[rev-vdW-DF2] geikielite (MgTiO3) in R-3, #148, Pd_Ti, substituted fraction x = 1/8 (remark: doubtful: it includes the strain energy of another functional's geometry): substitution energy = 8.9 eV
[PET-OMat-S (machine-learned potential)] niobium selenide (Nb5Se4) in I4/m, #87, Li_Nb (7-fold site), substituted fraction x = 1/15: substitution energy = -0.8 eV
[HSE06] Ag2Al2SeS3 in C2, #5: calculated E_gap = 3.0 eV
[r2SCAN+rVV10] FeWO4Cl in P4/nmm, #129, freestanding sheet, 2 monolayers (remark: not the ground state): electron band mass = 1.28 m_e
[PET-OMat-S (machine-learned potential)] Co-Ag-Cu compound Co2Ag2Cu3 in Cm, #8, Pd_Ag (next to 4 Ag, 5 Co and 3 Cu), substituted fraction x = 1/10: substitution energy = -0.7 eV
[r2SCAN+SOC] zirconium rhodium antimonide (Zr6RhSb2) in P31m, #157, Pb_Sb, substituted fraction x = 1/6 (remark: doubtful: it includes the strain energy of another functional's geometry): substitution energy = 1.3 eV
[HSE06] ScRhAs in P-62m, (10-10) surface, 5.7 Å film: average DOS within approximately ±0.2 eV of the Fermi level = 0.383 states/eV per atom
[MACE-MPA-0 (machine-learned potential)] Hf-W-Cr compound HfWCr4 in F-43m, #216, Cu_Cr, substituted fraction x = 1/16: substitution energy = 0.6 eV
[HSE06] Sc4CNO2 in I4/mmm, neutral C vacancy, 40-atom cell: average DOS within approximately ±0.4 eV of the Fermi level = 0.180 states/eV per atom
[vdW-DF] vanadium oxide (V2O3) in R-3, #148: average DOS within approximately ±0.2 eV of the Fermi level = 0.690 states/eV per atom, spin polarization near the Fermi level = 17.46 %, largest atomic spin magnetic moment = 1.538 μB [lab value: V2O3 (monoclinic): ordered moment 1.2 μB (for V, low-temperature phase)]
[r2SCAN+rVV10] Sc-Pd-Ag compound Sc3Pd4Ag in R-3m, #166, Cu_Pd (next to 3 Ag, 6 Pd and 5 Sc), substituted fraction x = 1/16: substitution energy = 1.2 eV
[r2SCAN+rVV10] vanadium cadmium chloride (V2CdCl6) in C2/m, #12, freestanding sheet, 2 monolayers (remark: not the ground state): mean nearest-neighbour (NN) spacing = 2.503 angstrom, vertical distance between the top and bottom atoms = 8.667 angstrom, mean spacing of neighbouring layers = 5.785 angstrom
[r2SCAN] Mn-Pd-Sn compound Mn2Pd6Sn in P-1, #2, Mo_Mn, substituted fraction x = 1/8: average DOS within approximately ±0.4 eV of the Fermi level = 0.472 states/eV per atom, spin polarization near the Fermi level = -0.17 %, net spin magnetic moment per cell = 3.449 μB, largest atomic spin magnetic moment = 4.090 μB
[HSE06+D3(BJ)] 4Hb-TaS2 in P63/mmc, Sb substituting for S (site 1 of 2), 1 in 24: average DOS within approximately ±0.4 eV of the Fermi level = 0.392 states/eV per atom
[HSE06] silver copper indium sulfide (AgCuIn2S4) in I-42m, #121, (100) facet, slab thickness = 5.6 Å: surface formation energy = 0.5 J/m²
[r2SCAN] ordered Cd0.5Zn0.5S in Pmm2, #25: a = 3.963 angstrom, cell parameter along the b axis = 12.11 angstrom, lattice parameter c = 5.589 angstrom